Computed values

hybrid DFT (HSE06) run on interstitial O near the interface of SiO2 with the polar 4H-SiC faces, (0001) and (000-1), interface 1 of SiO2 on Si-face 4H-SiC (0001), 7.2 Å into the 4H-SiC, coordinated by 1 C and 2 Si in charge state +2 and by 4 Si in charge state -2 (remark: one site in one model; one charge is only metastable; its depth differs with its charge; this method missed its lab check; includes rebonding) finished: vertical charge transition level (charge +2 to +1) above the valence-band maximum of 4H-SiC = 0.37 eV, E_rel (q: +2 → +1, after the vertical transition) = 0.55 eV, ΔQ (+2/+1) = 10.0 amu^½ Å